Computed values

1. BaP<sub>4</sub>Pd<sub>2</sub> in I4/mmm, compare: mixture: LDA against the same mixture relaxed again E(compound) − E(competing-phase mixture) in DFT-LDA -4 meV atom⁻¹
2. Sr3Hg3Sn2 in Cmcm, compare: mixture: LDA against the same mixture relaxed again E(compound) − E(competing-phase mixture) in DFT-LDA 21 meV atom⁻¹
3. Ca2ZnSi2O7 in P-421m, compare: mixture: LDA against the same mixture relaxed again E(compound) − E(competing-phase mixture) in DFT-LDA 14 meV atom⁻¹
4. ordered Hf<sub>0.5</sub>Zr<sub>2.5</sub>C<sub>2</sub> in C2/m, compare: mixture: LDA against the same mixture relaxed again E(compound) − E(competing-phase mixture) in DFT-LDA 60 meV atom⁻¹
5. C<sub>4</sub>MoTa<sub>4</sub> in I4/m, compare: mixture: LDA against the same mixture relaxed again E(compound) − E(competing-phase mixture) in DFT-LDA -8 meV atom⁻¹
6. GeO<sub>8</sub>Zr<sub>3</sub> in I-42m, compare: mixture: LDA against the same mixture relaxed again E(compound) − E(competing-phase mixture) in DFT-LDA 0.0 meV atom⁻¹
7. O<sub>4</sub>Sn<sub>2</sub>Ti in P4<sub>2</sub>/mbc, compare: mixture: LDA against the same mixture relaxed again E(compound) − E(competing-phase mixture) in DFT-LDA -5 meV atom⁻¹
8. B<sub>24</sub>InRu<sub>15</sub> in P3m1, compare: mixture: LDA against the same mixture relaxed again E(compound) − E(competing-phase mixture) in DFT-LDA 107 meV atom⁻¹
9. YAM (Al<sub>2</sub>O<sub>9</sub>Y<sub>4</sub>), compare: mixture: LDA against the same mixture relaxed again E(compound) − E(competing-phase mixture) in DFT-LDA 60 meV atom⁻¹
10. Zr3N in R-3c, compare: mixture: LDA against the same mixture relaxed again E(compound) − E(competing-phase mixture) in DFT-LDA 9 meV atom⁻¹
11. Ti4Rh4SnSb3 in P-43m, compare: mixture: LDA against the same mixture relaxed again E(compound) − E(competing-phase mixture) in DFT-LDA 23 meV atom⁻¹
12. HfSi<sub>2</sub>Ta<sub>3</sub> in Fmm2, compare: mixture: LDA against the same mixture relaxed again E(compound) − E(competing-phase mixture) in DFT-LDA 28 meV atom⁻¹